Computed values

Q: What does SG4 give for HgIn2Te2 in P21/m?
A: The volume is 29.3 A^3/atom.

Task: estimate the PET-OMAD-S (machine-learned potential) result for In2Ga5P6Sb in R3m.
Answer: C44 22.28 GPa, ν_VRH 0.304, empirical-model Hv 4.656 GPa, longitudinal wave velocity of the polycrystalline aggregate 4.866 km s⁻¹, aggregate shear-wave velocity V_S 2.581 km s⁻¹ and Debye temperature from elastic wave velocities 303.3 K